Calculated properties

zinc-blende carborundum, barium replacing silicon (Ba_Si) by r2SCAN with HSE06 band edges -> transition level ε(+/2+) measured from the VBM 0.96 eV, transition level ε(+/2+) measured down from the CBM 1.27 eV, transition level ε(0/+) measured from the VBM 1.46 eV, transition level ε(0/+) measured down from the CBM 0.77 eV, transition level ε(-/0) measured from the VBM 1.91 eV, transition level ε(-/0) measured down from the CBM 0.32 eV